First-principles data

Crystal; System; Theory; Remark; WF [eV]
AuGaSeTe; atomically thin sheet; DFT (PBE); doubtful; 5.2
NbWS4; atomically thin sheet, -1.5% equibiaxial in-plane strain; r2SCAN meta-GGA; -; 6.0